Calculated properties

| compound | symmetry | theory | result |
|---|---|---|---|
| CdSnSe2 | P4/mmm, tetragonal | r²SCAN | average DOS within approximately ±0.4 eV of the Fermi level 0.159 states/eV per atom; arithmetic mean of the Voigt and Reuss shear moduli 28.96 GPa; isotropic Young's modulus in the Voigt–Reuss–Hill (VRH) scheme 74.85 GPa; highest phonon frequency at q = 0 for the cell used in the calculation 126.8 cm⁻¹; mixing energy relative to CdSe and SnSe in the Fm-3m structure 13.58 meV per atom; Poisson's ratio (Voigt–Reuss–Hill average) 0.292 |
| V2SnWS8 | Pmm2, orthorhombic | PBEsol+SOC | average DOS within approximately ±0.4 eV of the Fermi level 0.494 states/eV per atom; maximum site-projected spin moment 0.942 Bohr magnetons; maximum absolute local orbital moment 0.006 Bohr magnetons |